Cu atom occupying an Nb site in amorphous NbN, averaged over sites by RPBE on r2SCAN geometries (remark: not checked against measurements; a learned potential made the glass; some hops differ from the host atom's; only 1 site gave a value; sites were chosen for an easy hop of the host's atom) → binding energy to a neighbouring Nb vacancy (positive if they attract) -0.08 eV